Hf2ZrGeO8 (Amm2) by DFT-PBEsol (remark: doubtful) → hole effective mass (harmonic mean over directions) 1.663 m₀
KScSiO4 (P63) by DFT-PBEsol → hole effective mass (harmonic mean over directions) 2.700 m₀
trigonal YInGa2O6 (No. 164) by DFT-r2SCAN → hole effective mass (harmonic mean over directions) 2.030 m₀, G_VRH 79.50 GPa, modulus of elasticity (Hill average) 209.1 GPa, elastic stiffness coefficient c11 275.0 GPa, elastic stiffness coefficient c12 139.6 GPa
rhombohedral Mg2Cd2Zn3O7 (No. 160), +2.4% biaxial strain in the (0001) plane, other dimensions held by DFT-PBE (remark: doubtful: the gap is so narrow that the bands may be inverted) → hole effective mass (harmonic mean over directions) 0.500 m₀
W3MoO12 (I4mm), +0.75% biaxial strain in the (100) plane by DFT-PBEsol (remark: doubtful) → hole effective mass (harmonic mean over directions) 1.678 m₀
monoclinic Cu2InGaO4 (No. 10) by PBE+U (remark: doubtful) → hole effective mass (harmonic mean over directions) 1.216 m₀
rhombohedral ordered Sc0.6In0.4N (No. 166) by DFT-PBEsol → hole effective mass (harmonic mean over directions) 0.400 m₀
rhombohedral MgHgSeTe (No. 160) by PBE+D3 → hole effective mass (harmonic mean over directions) 0.147 m₀
monoclinic MgCdZn2Te4 (No. 6) by DFT-PBE → hole effective mass (harmonic mean over directions) 0.267 m₀
WO3 (P-421m), -1.2% biaxial strain in the (001) plane by DFT-PBE (remark: doubtful) → hole effective mass (harmonic mean over directions) 1.670 m₀
BaPbZr2O6 (P4/mmm), -4.5% uniaxial strain along [110] by revPBE → hole effective mass (harmonic mean over directions) 1.566 m₀, strain energy 20.48 meV atom⁻¹, uniaxial tensile stress (negative in compression) -9.652 GPa
cubic KNaSbNbO6 (No. 216), -1.5% biaxial strain in the (110) plane by DFT-PBEsol (remark: doubtful) → hole effective mass (harmonic mean over directions) 1.416 m₀
ZrSSe, sheet by DFT-PBEsol → hole effective mass (harmonic mean over directions) 0.191 m₀
hexagonal In2GaAlS6 (No. 187), at 1 GPa by DFT-PBEsol → hole effective mass (harmonic mean over directions) 0.789 m₀
LaSnScTiO6 (F-43m) by AM05 → hole effective mass (harmonic mean over directions) 0.891 m₀
monoclinic HgZn5Se6 (No. 6), +2% biaxial strain in the (001) plane by DFT-PBEsol → hole effective mass (harmonic mean over directions) 0.189 m₀, strain energy 6.381 meV atom⁻¹, average in-plane stress (tensile positive) 2.248 GPa
rhombohedral Ca8ZnCdO10 (No. 166) by DFT-PBE → hole effective mass (harmonic mean over directions) 1.163 m₀
tetragonal ordered Cd0.5Zn0.5Te (No. 115), -3% biaxial strain in the (001) plane by revTPSS → hole effective mass (harmonic mean over directions) 0.189 m₀, strain energy 11.29 meV atom⁻¹, average in-plane stress (tensile positive) -1.560 GPa
2H β-GaSe, at 0.5 GPa by r2SCAN+D3(BJ) → hole effective mass (harmonic mean over directions) 0.267 m₀ [measured: GaSe (hexagonal, P63/mmc) at ambient pressure: hole mass 0.2 m_e (along c)]
rhombohedral CdZnSn2O6 (No. 146), +3.6% shear strain between [0001] and [11-20] by DFT (LDA) (remark: doubtful) → hole effective mass (harmonic mean over directions) 2.265 m₀
H4SnN2F2 (C2/m), +2.25% shear strain between [001] and [010] by rev-vdW-DF2 (remark: doubtful) → hole effective mass (harmonic mean over directions) 1.028 m₀
cubic KCaZrNbO6 (No. 216) by DFT-PBEsol (remark: doubtful) → hole effective mass (harmonic mean over directions) 1.374 m₀
monoclinic Ti2SiO6 (No. 5), -1% uniaxial strain along [001] by DFT-PBE (remark: doubtful) → hole effective mass (harmonic mean over directions) 2.082 m₀
trigonal ScLuGa2O6 (No. 164), on the lattice of ScLuAl2O6 by DFT-PBE → hole effective mass (harmonic mean over directions) 1.068 m₀